First-principles data

Within r2SCAN, an YB$_{12}$/3C-SiC (110) Schottky contact is found to have an interface energy of 2.19 J/m².

Pm-3m BaMoO3(100) on I41/amd HfSiO4(110) was studied in r2SCAN+rVV10 with HSE06 band edges (remark: this method failed a lab check: a barrier's change between two metals on one substrate), where its electron barrier equals 2.20 eV and its hole barrier equals 5.09 eV.